Calculated properties

| crystal | space group | case | theory | elastic stiffness coefficient c33 [GPa] | elastic stiffness coefficient c44 [GPa] | Poisson's ratio (Voigt–Reuss–Hill average) | speed of sound (longitudinal, polycrystalline) [km s⁻¹] | isotropic aggregate V_S [km s⁻¹] | elastic-constant Debye temperature T_D [K] |
|---|---|---|---|---|---|---|---|---|---|
| HfNbInC | P-3m1 | - | HSE | 276.8 | 104.5 | 0.214 | 5.491 | 3.312 | 427.4 |
| Pd₂CoTi₂Si₄ | P3̄m1, No. 164 | in the Ti₂CoNi₂Si₄ lattice | GGA-PBEsol | 320.0 | 10.65 | 0.440 | 6.712 | 2.198 | 311.6 |